Computed values

compound; space group; case; functional; remark; r_min(Gd–S), charge state q = +2 [Å]; magnitude of the Gd displacement from its lattice site for defect charge +2 [Å]; r_min(Gd–S), charge state q = 0 [Å]; magnitude of the Gd displacement from its lattice site for defect charge 0 [Å]; r_min(Gd–S), charge state q = -2 [Å]; magnitude of the Gd displacement from its lattice site for defect charge -2 [Å]
stibnite Sb2S3; Pnma; Gd on Sb's site, on the 4c site with 5 S neighbours at a mean 2.70 Å; DD-RSH-CAM; this charge state isn't settled; 2.73; 0.92; 2.81; 0.51; 2.67; 0.35